First-principles data

[HSE] monoclinic HfO2 (P21/c, No. 14), pair made of nitrogen at the oxygen position and hydrogen in an interstitial position, O sublattice position coordinated by 4 Hf atoms, mean separation 2.20 Å, total spin magnetization 1 μB (charge state -1), 0 μB (charge state -2), metastable state of the -1 defect (remark: one charge is never the lowest (negative U); the pair isn't bound at some charges; such energies were too low in their lab check): vertical transition energy for radiative electron capture, initial charge state -1 = 0.86 eV, vertical photoionization energy for electron emission from charge state -2 = 4.54 eV